Calculated properties

The reaction Hf-N-H* + Ti(NMe2)4 → Hf-N-Ti(NMe2)3* + HNMe2 (next cycle's ligand exchange; following N-H* + HfCl4 → N-HfCl3* + HCl and then N-HfCl3* + NH3 → N-HfCl2(NH2)* + HCl and then N-HfCl2(NH2)* + NH3 → N-HfCl(NH2)2* + HCl and then N-HfCl(NH2)2* + NH3 → N-Hf(NH2)3* + HCl; the grafted Hf is bonded to one N and two NH2 of the surface) on β-phase Si₃N₄(0001) with surface group densities of 6.0 nm⁻² (NH₂) and 6.0 nm⁻² (NH) (1.50 nm² supercell) was studied in r2SCAN+rVV10, where its bond distance of the new Ti-N bond in the product state equals 1.91 Å.